First-principles data

| compound | space group | functional | remark | result |
|---|---|---|---|---|
| SrAl2TiO6 | I-42m, tetragonal | SevenNet-l3i5 (machine-learned potential) | without LO-TO splitting | highest-frequency Γ mode without LO–TO splitting 802 cm^-1 |
| AgAuSn8 | C222, orthorhombic | PBE | doubtful: it includes the strain energy of another functional's geometry | E_f 0.00 eV/atom |